{"formula": "tetragonal Ga₃ZnIr₄Ca₂", "sg": "P4̄m2", "case": "neutral point defect V_Ir (site 2 of 3), 40-site supercell, all Δμ = 0 relative to the elemental phases", "xc": "DFT (PBEsol)", "E_form [eV]": 1.23}
{"formula": "Nb3Cu", "sg": "P4/nmm", "case": "neutral Nb vacancy (next to 1 Cu and 13 Nb), 32-atom cell, Cu-rich", "xc": "r2SCAN meta-GGA", "E_form [eV]": 3.04}
{"formula": "hexagonal MoW₃S₆Se₂", "sg": "P6̄m2", "case": "neutral point defect V_S (site 3 of 3), 36-site supercell, all Δμ = 0 relative to the elemental phases", "xc": "PET-OMat-S (machine-learned potential)", "remark": "doubtful: it includes the strain energy of another functional's geometry", "E_form [eV]": 2.83}
{"formula": "hexagonal Rh₆MnCr", "sg": "P6̄m2", "case": "neutral point defect Bᵢ, 24-site supercell, all Δμ = 0 relative to the elemental phases", "xc": "MACE-MPA-0 (machine-learned potential)", "E_form [eV]": 0.67}